First-principles data

RhCl(CO)₂* dissociation into RhCl(CO)* and CO* on Rh(111) with 6.0 preadsorbed NH per nm², supercell area of 1.01 nm² by optB88-vdW//rev-vdW-DF2 (remark: the same calculation in rev-vdW-DF2 missed its lab check on clean surfaces' barriers; the layer rearranges into a higher form than its reference, and a lower one may exist) => activation barrier from the adsorbed reactant 0.38 eV, energy of the transition state relative to the gas-phase reactant -2.77 eV, energy of the transition state less that on the clean surface, both relative to the gas 0.49 eV
reaction Rh(C2H4)(Cp)* → Rh(C2H4)* + (Cp)* on Si-terminated MnP-type RhSi(011) (axes b < a < c) by RPBE//rev-vdW-DF2 (remark: the barrier may be far too high, as the path may not begin at the reactant's lowest pose; DFT didn't follow the whole path) => activation barrier from the adsorbed reactant 0.64 eV
HCOO* dissociation to CO₂* + H* at the (111) surface of iridium by RPBE//rev-vdW-DF2 => activation barrier from the adsorbed reactant 1.23 eV
H atom transfer from adsorbed CH₂OH to the Si-terminated CoSi₂(111) surface, leaving HCHO* by r²SCAN+rVV10//rev-vdW-DF2 (remark: the same calculation in rev-vdW-DF2 missed its lab check) => activation barrier from the adsorbed reactant 0.73 eV
the reaction AlH(Cp)* → AlH* + (Cp)* on Al-terminated θ-CuAl2(001) by r²SCAN+rVV10//rev-vdW-DF2 (remark: the same calculation in rev-vdW-DF2 missed its lab check) => activation barrier from the adsorbed reactant 0.38 eV
AlH₃I* dissociation to AlH₃* + I* at the (111) surface of copper by optB88-vdW//rev-vdW-DF2 (remark: the same calculation in rev-vdW-DF2 missed its lab check; a bond is so stretched that an adsorbate may be little more than its pieces) => activation barrier from the adsorbed reactant 0.11 eV
CH₃CCC(CH₃)O* dissociation to CH₃CCCCH₃* + O* at the (110) surface of molybdenum by rev-vdW-DF2 (remark: this method missed its lab check) => activation barrier from the adsorbed reactant 0.23 eV, energy of the transition state relative to the gas-phase reactant -4.71 eV
Ta(NH₃)F₅(ads) → Ta(NH₃)F₄(ads) + F(ads) on ε-TaN(101̄1) (N termination) by RPBE//rev-vdW-DF2 => activation barrier from the adsorbed reactant 0.18 eV